Simulation summary

Crystal; System; Theory; Remark; Static dielectric constant perpendicular to c at fixed strain; Static k value along c at fixed strain
Sc-substituted wurtzite GaN (50% cation-site substitution); (0001) growth plane, -1% biaxial strain, disorder represented by a single quasi-random Ga24Sc24N48 supercell; DFT-r2SCAN; not checked against measurements; 10.97; 14.26